Relaxed structures from a DFT study of the reaction HI* → H* + I* on Si-terminated tetragonal WSi2(112) precovered with 14.5 O per nm²

They can include metastable forms and reference structures, such as a clean host or a free molecule. Learned potentials proposed many of the starting structures, and made any amorphous part.

A slab (O18Si60W24), relaxed in rev-vdW-DF2 with the first 48 atoms held:
102
Lattice="12.8777 0 0 -3.2607 9.6582 0 0 0 25" pbc="T T F"
Si 3.079 3.092 6
Si 9.518 3.092 6
Si -0.154 6.311 6
Si 6.285 6.311 6
Si 3.051 9.531 6
Si 9.49 9.531 6
Si 5.51 2.3 6.67
Si 11.949 2.3 6.67
Si 2.276 5.519 6.67
Si 8.715 5.519 6.67
Si -0.957 8.739 6.67
Si 5.482 8.739 6.67
W 1.479 1.485 7.322
W 7.918 1.485 7.322
W 4.685 4.705 7.322
W 11.124 4.705 7.322
W 1.451 7.924 7.322
W 7.89 7.924 7.322
Si 3.887 0.671 7.973
Si 10.326 0.671 7.973
Si 0.654 3.89 7.973
Si 7.093 3.89 7.973
Si 3.86 7.109 7.973
Si 10.299 7.109 7.973
Si 3.085 3.098 8.643
Si 9.524 3.098 8.643
Si -0.148 6.317 8.643
Si 6.29 6.317 8.643
Si 3.057 9.537 8.643
Si 9.496 9.537 8.643
W 5.493 2.283 9.294
W 11.932 2.283 9.294
W 2.26 5.503 9.294
W 8.699 5.503 9.294
W -0.973 8.722 9.294
W 5.465 8.722 9.294
Si 1.462 1.468 9.946
Si 7.901 1.468 9.946
Si 4.668 4.688 9.946
Si 11.107 4.688 9.946
Si 1.435 7.907 9.946
Si 7.874 7.907 9.946
Si 3.893 0.676 10.616
Si 10.332 0.676 10.616
Si 0.66 3.896 10.616
Si 7.099 3.896 10.616
Si 3.866 7.115 10.616
Si 10.304 7.115 10.616
W 3.058 3.066 11.238
W 9.51 3.096 11.197
W -0.151 6.313 11.22
W 6.278 6.318 11.192
W 3.041 9.518 11.206
W 9.476 9.511 11.272
Si 5.502 2.288 11.997
Si 11.883 2.326 11.995
Si 8.719 5.466 11.968
Si -0.95 8.702 12.008
Si 2.237 5.448 12.074
Si 5.375 8.755 12.088
Si 4.737 4.755 12.491
Si 1.611 7.925 12.537
Si 7.742 8.017 12.503
Si 8.001 1.598 12.588
Si 11.21 4.772 12.593
Si 1.611 1.584 12.744
W 10.346 0.734 13.136
W 3.997 0.636 13.212
W 0.598 3.956 13.188
W 7.122 3.963 13.203
W 3.921 7.072 13.188
W 10.293 7.101 13.22
Si -3.064 9.597 13.795
O 8.214 7.401 14.037
O 5.932 0.33 14.634
O 8.947 3.57 14.669
O -0.83 7.05 14.747
O 5.876 3.036 14.757
Si 7.32 6.082 14.78
Si 0.108 8.454 14.759
Si 11.683 1.939 14.893
O 0.046 2.954 15.025
Si 2.149 4.954 15.046
Si 9.707 5.051 15.038
O 3.089 6.376 14.994
O 6.213 9.64 15.049
Si 4.094 2.498 15.113
Si -0.367 5.342 15.128
Si 5.256 8.296 15.145
Si 9.207 1.863 15.167
Si 2.834 8.261 15.186
O 6.114 6.946 15.508
Si 6.274 1.652 15.626
O 3.239 3.813 15.578
O 1.315 8.118 15.835
O 11.099 4.919 15.902
O 8.505 5.769 15.92
O 7.815 1.716 16.087
O 10.588 2.07 16.131
O 0.943 5.345 16.152
O 4.059 8.512 16.288
O 4.875 1.811 16.488
